{"formula": "amorphous InGaZnO4 of low density (5.24 g/cm³)", "case": "O atom (bonded to 1 In, 1 Ga and 1 Zn at 1.86 to 2.11 Å), defect-free, quenched sample 8", "xc": "LAK on r2SCAN geometries", "remark": "such values missed their lab check; a learned potential made the glass", "¹⁷O NMR quadrupolar coupling parameter C_Q [MHz]": 2.95}